Calculated properties

Compound, Space group, Functional, Result
orthorhombic La₈ScIn₂, #71, r2SCAN, mean Bader charge (La) 0.47 e; mean Bader charge (Sc) -0.17 e; mean Bader charge (In) -1.78 e
tetragonal CaSiP₂, #92, r2SCAN, mean Bader charge (Ca) 1.47 e; mean Bader charge (Si) 2.08 e; mean Bader charge (P) -1.78 e
triclinic Cs₂NiPu₃O₁₂, #2, r2SCAN+U, mean Bader charge (Cs) 0.92 e; mean Bader charge (Ni) 1.45 e; mean Bader charge (Pu) 2.76 e; mean Bader charge (O) -0.97 e
tetragonal La₅Au₃Al₁₇, #107, r2SCAN, mean Bader charge (La) 1.41 e; mean Bader charge (Au) -3.11 e; mean Bader charge (Al) 0.13 e
orthorhombic Sc₅CoAg₂, #55, r2SCAN, mean Bader charge (Sc) 1.35 e; mean Bader charge (Co) -2.57 e; mean Bader charge (Ag) -2.08 e
cubic ordered W₀.₅Mo₀.₅Cr₂, #216, r2SCAN, mean Bader charge (W) -0.15 e; mean Bader charge (Mo) 0.17 e; mean Bader charge (Cr) 0.00 e
triclinic Ba₄Sr₉Ca₂, #2, r2SCAN, mean Bader charge (Ba) 0.28 e; mean Bader charge (Sr) 0.07 e; mean Bader charge (Ca) -0.87 e
orthorhombic Y₅Bi₃, #62, r2SCAN+rVV10, mean Bader charge (Y) 1.20 e; mean Bader charge (Bi) -2.00 e
monoclinic Hf₇As₄, #12, r2SCAN, mean Bader charge (Hf) 1.04 e; mean Bader charge (As) -1.83 e
triclinic C₁₂H₃₄Cl₂N₄O₂P₂Pt, #2, r2SCAN+rVV10, mean Bader charge (N) -1.30 e; mean Bader charge (H) 0.17 e; mean Bader charge (Pt) 0.13 e; mean Bader charge (C) -0.07 e; mean Bader charge (P) 2.00 e; mean Bader charge (O) -1.25 e
tetragonal CaNiBi₂, #129, r2SCAN+rVV10, mean Bader charge (Ca) 1.37 e; mean Bader charge (Ni) -0.35 e; mean Bader charge (Bi) -0.51 e
tetragonal Sr₂Ag₄AuZn₃, #115, r2SCAN, mean Bader charge (Sr) 1.44 e; mean Bader charge (Ag) -0.53 e; mean Bader charge (Au) -0.75 e; mean Bader charge (Zn) 0.00 e
monoclinic TiP₂O₇, #15, r2SCAN, mean Bader charge (Ti) 2.48 e; mean Bader charge (P) 3.90 e; mean Bader charge (O) -1.47 e
monoclinic NaVO₂, #12, r2SCAN+U, mean Bader charge (Na) 0.86 e; mean Bader charge (V) 1.90 e; mean Bader charge (O) -1.38 e
α-P₃N₅, #15, r2SCAN, mean Bader charge (P) 3.69 e; mean Bader charge (N) -2.21 e
rhombohedral NbHSeS, #160, r2SCAN+rVV10, mean Bader charge (Nb) 1.81 e; mean Bader charge (H) -0.43 e; mean Bader charge (Se) -0.59 e; mean Bader charge (S) -0.80 e
Cs3Nb2I9, P63/mmc, r2SCAN+rVV10, mean Bader charge (Cs) 0.83 e; mean Bader charge (Nb) 1.37 e; mean Bader charge (I) -0.58 e
monoclinic Sc₄Ta₂In₃N₃, #15, r2SCAN, mean Bader charge (Sc) 1.57 e; mean Bader charge (Ta) 1.12 e; mean Bader charge (In) -0.90 e; mean Bader charge (N) -1.93 e
rhombohedral K₃AgMgCl₆, #166, r2SCAN+rVV10, mean Bader charge (K) 0.87 e; mean Bader charge (Ag) 0.60 e; mean Bader charge (Mg) 1.73 e; mean Bader charge (Cl) -0.82 e
hexagonal K₃Se₂S, #189, r2SCAN+rVV10, mean Bader charge (K) 0.80 e; mean Bader charge (Se) -0.80 e; mean Bader charge (S) -0.81 e
orthorhombic La₃MnSi₂, #62, r2SCAN, mean Bader charge (La) 1.23 e; mean Bader charge (Mn) -0.15 e; mean Bader charge (Si) -1.77 e
monoclinic Rb₂PaCl₇, #15, r2SCAN+rVV10, mean Bader charge (Rb) 0.88 e; mean Bader charge (Pa) 2.69 e; mean Bader charge (Cl) -0.64 e
Sr3AuSi2, Pnma, r2SCAN, mean Bader charge (Sr) 1.34 e; mean Bader charge (Au) -1.30 e; mean Bader charge (Si) -1.36 e
monoclinic FePO₄, #7, r2SCAN+U, mean Bader charge (Fe) 1.98 e; mean Bader charge (P) 3.91 e; mean Bader charge (O) -1.47 e
orthorhombic Ti₅CrCo₆, #65, r2SCAN, mean Bader charge (Ti) 1.33 e; mean Bader charge (Cr) 0.47 e; mean Bader charge (Co) -1.19 e
tetragonal La₄MgGa₃, #123, r2SCAN, mean Bader charge (La) 1.09 e; mean Bader charge (Mg) -0.14 e; mean Bader charge (Ga) -1.40 e
orthorhombic NO₃Br, #19, r2SCAN+rVV10, mean Bader charge (N) 0.89 e; mean Bader charge (Br) 0.43 e; mean Bader charge (O) -0.44 e
rhombohedral Ca₂InN, #166, r2SCAN, mean Bader charge (Ca) 1.36 e; mean Bader charge (In) -0.70 e; mean Bader charge (N) -2.02 e
tetragonal SrLa₈Co₄, #87, r2SCAN, mean Bader charge (Sr) 0.58 e; mean Bader charge (La) 0.73 e; mean Bader charge (Co) -1.60 e
CaNi4Ga, Cmmm, r2SCAN, mean Bader charge (Ca) 1.35 e; mean Bader charge (Ni) -0.36 e; mean Bader charge (Ga) 0.07 e
RbBe2(BO3)F2, R32, r2SCAN, mean Bader charge (Rb) 0.92 e; mean Bader charge (Be) 1.77 e; mean Bader charge (B) 2.42 e; mean Bader charge (O) -1.69 e; mean Bader charge (F) -0.90 e
rhombohedral Ba₃S₂, #166, r2SCAN+rVV10, mean Bader charge (Ba) 1.11 e; mean Bader charge (S) -1.52 e